DFT results

r²SCAN gives sulvanite-type Cu₃VSe₄ a total (electronic + ionic) dielectric constant of 8.1.
r²SCAN gives BaGeV₂O₈ (P3̄, no. 147) (calculated at 300 K) a κ_L of 2.5 W/(m·K), a lattice thermal conductivity without isotope scattering of 2.5 W/(m·K), a lattice thermal conductivity of a polycrystal with 100 nm grains of 2.0 W/(m·K), a lattice heat diffusivity of 1.2 mm²/s, a C_V of 2.12 MJ/(m³ K) and a heat-capacity-weighted anharmonic phonon linewidth as a percentage of frequency of 3.2.
r²SCAN gives Ti₄MoIr₃ (I4/mmm, no. 139) a ħω_ph at 50% of cumulative ρ(77 K) of 12 meV.
r²SCAN predicts that Mg₂Cu (Fddd, no. 70) has an rms displacement u_rms of Mg along [100] at T = 298 K of 0.109 Å, a u_rms(Mg) along b at 298 K of 0.103 Å, a root-mean-square displacement of magnesium along the c axis at 298 K of 0.109 Å, an rms displacement u_rms of Cu along [100] at T = 298 K of 0.097 Å, a u_rms(Cu) along b at 298 K of 0.098 Å and a root-mean-square displacement of copper along the c axis at 298 K of 0.098 Å.
r²SCAN gives pyrite FeS2 (Pa-3) a highest polar longitudinal optical phonon frequency of 440 cm⁻¹.
r²SCAN predicts that BaNb₇O₉ (P4/mmm, no. 123) has a pressure shift rate of the highest-frequency vibrational mode of 4.1 cm-1/GPa, a mode Grüneisen parameter γ of the highest optical phonon of 1.54, a lowest mode Grüneisen constant from 50 cm-1 upwards of -0.57 and a bulk modulus (K) of 213 GPa.
r2SCAN+U gives CuCoO₃ (R3̄, no. 148) an average phonon frequency of the Cu atoms of 255 cm⁻¹, an average phonon frequency of the Co atoms of 337 cm⁻¹ and an average phonon frequency of the O atoms of 501 cm⁻¹.
r2SCAN+rVV10 gives In(TeO₃)F (P2₁/c, no. 14) (calculated at 300 K) a κ_L of 3.2 W/(m·K), a lattice thermal conductivity without isotope scattering of 3.2 W/(m·K), a lattice thermal conductivity of a polycrystal with 100 nm grains of 2.4 W/(m·K), a lattice heat diffusivity of 1.4 mm²/s, a C_V of 2.31 MJ/(m³ K) and a heat-capacity-weighted anharmonic phonon linewidth as a percentage of frequency of 2.4.
r²SCAN gives La₂Pt₂O₅ (P4₂/m, no. 84) a root-mean-square displacement of La along one axis at 0 K of 0.032 Å, a root-mean-square displacement of Pt along one axis at 0 K of 0.027 Å and a root-mean-square displacement of O along one axis at 0 K of 0.053 Å.
r²SCAN predicts that Mg₃Ta₂O₈ (Cmce, no. 64) has an rms displacement u_rms of Mg along [100] at T = 298 K of 0.072 Å, a u_rms(Mg) along b at 298 K of 0.080 Å, a root-mean-square displacement of magnesium along the c axis at 298 K of 0.074 Å, an rms displacement u_rms of Ta along [100] at T = 298 K of 0.066 Å, a u_rms(Ta) along b at 298 K of 0.062 Å and a root-mean-square displacement of tantalum along the c axis at 298 K of 0.061 Å.
r2SCAN+U predicts that Sr₇Mn₄O₁₅ (P2₁/c, no. 14) (calculated at 300 K) has a phonon frequency at 50% of cumulative κ_lat (grain size 100 nm) of 58 cm⁻¹ and a phonon frequency at 90% of cumulative κ_lat (grain size 100 nm) of 394 cm⁻¹.
r2SCAN+rVV10 predicts that BiSeCl (Pnma, no. 62) (calculated at 300 K) has a 50% quantile of the κ_L-weighted phonon frequency distribution of 31 cm⁻¹ and a 90% quantile of the κ_L-weighted phonon frequency distribution of 116 cm⁻¹.
r²SCAN gives Ta2FePtSn2 (I-42d) a high-frequency relative permittivity of 19.4, an ε_ion of 11.6, a refractive index of 4.40, a double refraction of 0.032, a sub-bandgap reflectance of 0.397 and an electronic polarizability of 23.1 Å³ per formula unit.
r2SCAN+rVV10 predicts that ordered Cd₀.₅Zn₀.₅Te (Cm, no. 8) (calculated at 300 K) has a cubic anharmonicity of the forces at classical thermal amplitudes as a percentage of the harmonic term of 23, a percentage contribution of four-phonon processes to the scattering of heat-carrying phonons of 24 and an off-diagonal contribution to lattice thermal conductivity in percent of 2.
r2SCAN+U gives NiFe₂(PO₄)₂ (P2₁/c, no. 14) (calculated at 300 K) a 50% quantile of the κ_L-weighted phonon frequency distribution of 67 cm⁻¹ and a 90% quantile of the κ_L-weighted phonon frequency distribution of 154 cm⁻¹.
r2SCAN + SOC predicts that conduction electrons in Ba₂InAlO₅ (P6₃/mmc, no. 194) has a Seebeck coefficient α for a doping density of 1e+18/cm³ at 900 K of -542 μV K⁻¹, a Seebeck coefficient α for a doping density of 1e+19/cm³ at 900 K of -345 μV K⁻¹, a Seebeck coefficient α for a doping density of 1e+20/cm³ at 900 K of -159 μV K⁻¹ and a Seebeck coefficient α for a doping density of 1e+21/cm³ at 900 K of -23 μV K⁻¹.
r²SCAN predicts that AgCNH₂S₂ (I4̄2d, no. 122) (remark: signs depend on the cell's orientation) has an e14 component of the piezoelectric stress tensor of -0.10 C/m2 and an e36 component of the piezoelectric stress tensor of -0.02 C/m2.
r²SCAN predicts that the O 1s core level of VO₂ (Pmma, no. 51) (reference: IrO2, in space group 136) has a Fermi-level-referenced binding energy (BE) of 528.85 eV, a XPS chemical shift of -1.15 eV, an initial-state contribution to the binding energy shift of -1.46 eV and a BE shift due to core-hole screening of 0.32 eV.
r²SCAN gives BaSbO2Cl (Cmcm) (at 600 K) a median speed of heat-carrying phonons along the highest-κ direction of 2.4 km/s and a τ_median of heat carriers along the axis of largest κ of 3.7 ps.
r2SCAN+U gives NiTi₄(PO₄)₆ (R3̄, no. 148) (calculated at 600 K) a κ_ph ∥ a of 1.9 W/(m·K), a lattice thermal conductivity along [010] of 1.9 W/(m·K) and a lattice thermal conductivity κ_l in the c direction of 1.6 W/(m·K).
r²SCAN predicts that Sr₅Ta₄O₁₅ (P3̄c1, no. 165) has a root-mean-square displacement of strontium along the c axis at 298 K of 0.088 Å, a 298 K rms displacement ⟨u_⊥c²⟩^(1/2) of strontium atoms of 0.083 Å, a root-mean-square displacement of tantalum along the c axis at 298 K of 0.055 Å, a 298 K rms displacement ⟨u_⊥c²⟩^(1/2) of tantalum atoms of 0.056 Å, a root-mean-square displacement of oxygen along the c axis at 298 K of 0.093 Å and a 298 K rms displacement ⟨u_⊥c²⟩^(1/2) of oxygen atoms of 0.089 Å.
r²SCAN predicts that V5S8 (C2/m) has a mean vibrational frequency of 252 cm⁻¹, a Debye temperature Θ_D based on the mean phonon frequency ⟨ω⟩ of 483 K, a largest phonon band gap of 40 cm⁻¹, a phonon zero-point energy E_ZP of 46.8 meV per atom and a heat capacity per unit mass at constant volume and 298 K of 0.556 J/g·K.
r2SCAN+rVV10 predicts that Bi4GeS7 (Cm) (remark: has imaginary modes; without LO-TO splitting) has a top zone-centre optical mode of 293 cm⁻¹.
r²SCAN predicts that ordered Mg₀.₂₅Cd₀.₇₅Te (P4̄3m, no. 215) has a temperature coefficient of the conduction band edge at 300 K (fixed lattice) of -0.19 meV/K, a zero-point renormalization of the conduction band minimum at fixed lattice parameters of -19 meV and a conduction band edge shift at 300 K (fixed lattice) of -67 meV.